DFT results

| formula | method | d_min(B-B) [Å] | nearest-neighbour B–Ti spacing (minimum) [Å] | d_min(Ti-Ti) [Å] |
|---|---|---|---|---|
| (22-41)[1-100] symmetric tilt grain boundary in AlB2-type TiB2 | DFT-r2SCAN | 1.69 | 2.22 | 2.69 |